Zr8S3 [C2/m, monoclinic]
functional: r2SCAN meta-GGA
mean Bader charge on zirconium atoms: 0.62 e
mean Bader charge on sulfur atoms: -1.66 e

Bi4(P2Se6)3 [P-1]
functional: r2SCAN+rVV10
Pugh's ductility index (B/G): 1.66
longitudinal speed of sound: 2.84 km s⁻¹
shear-wave speed cs: 1.64 km s⁻¹
Debye sound velocity vD: 1.82 km s⁻¹
Debye temperature: 182 K
κph,min: 0.38 W/m-K

Mg2Pd3Al [P-3m1, trigonal]
functional: r2SCAN meta-GGA
mean atomic volume: 15 Å³ per atom

MoFeGe [F-43m, cubic]
functional: r2SCAN meta-GGA
shear modulus: 106 GPa
modulus of elasticity in tension: 275 GPa
Poisson's coefficient ν: 0.29
mass density: 8.58 g/cc
hydrostatic bulk modulus: 219 GPa
A^U: 0.01

CsTl2TmCl6 [R3, rhombohedral]
functional: r2SCAN+rVV10
formation enthalpy: -2.0 eV atom⁻¹

RhPtAs [F-43m, cubic]
functional: HSE06 hybrid DFT
calculated VBM–CBM gap: 0.0 eV

Na4MgNi4O10 [P1, triclinic]
functional: r2SCAN+U shifted to the HSE06 gap
static index of refraction (electronic only): 2.35
high-frequency dielectric constant ε∞: 5.52
refractive index at 589 nm: 2.73
long-wavelength birefringence: 0.416
birefringence Δn at 589 nm: 0.771
photon energy at which the direct absorption coefficient reaches 1 μm⁻¹: 2.08 eV

Ti6WCo5 [Immm, orthorhombic]
functional: r2SCAN meta-GGA
density of states at the Fermi level with spin-orbit coupling: 0.49 per eV per atom
binding energy per atom relative to free atoms (SOC included): 5.20 eV atom⁻¹